DFT results

- (001)-oriented CoGeZr surface in Pnma, 10.7 Å film: HSEsol calculated band-gap energy 0.00 eV
- Au5Cu3Sn8 in P3m1, neutral interstitial Au, 48-atom cell, from the pure elements: PBEsol E_f 0.27 eV
- HfZr2N in Immm, neutral N vacancy, 36-atom cell: r2SCAN electronic density of states near the Fermi level (within about 0.4 eV) 0.622 states/eV per atom
- Al3Ni2SiTaTi in Pmm2: r2SCAN bulk elastic modulus 157 GPa
- (110)-oriented Hf2Mg2Ti surface in I4/mmm, 8.5 Å film: LDA electronic density of states near the Fermi level (within about 0.2 eV) 1.136 states/eV per atom
- Cu3Nb2Si in P63/mmc, Cr substitutional on Nb, 1 in 12: PBEsol electronic density of states near the Fermi level (within about 0.4 eV) 0.870 states/eV per atom, spin polarisation of the electronic states near the Fermi level -8.17 %, net spin magnetic moment per cell 2.089 μ_B, largest single-site spin moment (m_max) 2.374 μ_B
- Fe3Hf4Mn in P4/mmm: PBEsol electronic density of states near the Fermi level (within about 0.4 eV) 0.662 states/eV per atom, spin polarisation of the electronic states near the Fermi level -14.93 %, largest single-site spin moment (m_max) 0.452 μ_B
- (100)-oriented Al2LaSc2 surface in P4/mbm, 12.8 Å film: PBEsol electronic density of states near the Fermi level (within about 0.2 eV) 1.221 states/eV per atom